First-principles data

r2SCAN meta-GGA predicts that TaAgRb2S4 (Fddd, no. 70) has an ion-clamped dielectric constant (r²SCAN) of 3.86.